Simulation summary

According to LDA on r²SCAN+rVV10 geometries, a slab model of the monoclinic HfO2 (001) surface (P21/c, free-standing, 6 cation layers) (2x1 cell, bare film, Al-doped at 2 Hf sites with 1 O vacancy, cell area 53 Å², dopants in the 2nd cation layer) (remark: the same calculation in r2SCAN+rVV10 missed its lab check) has a dopant segregation energy referenced to the central layers of the film (negative values favour segregation) of -0.642 eV per Al.